DFT-r2SCAN predicts that a Sb atom occupying a Sn lattice site in Ge5Sn (space group I-4m2) (on 1 of 5 sublattice sites) (remark: doubtful) has a density of states within about 0.4 eV of the Fermi level of 0.130 states/eV per atom.

r2SCAN+D3(BJ) predicts that a neutral Te vacancy (site 1 of 2) in Sn2S2SeTe (space group P1) (24-atom cell, μi = μi(pure element)) (remark: doubtful: it includes the strain energy of another functional's geometry) has a defect formation energy of 0.95 eV.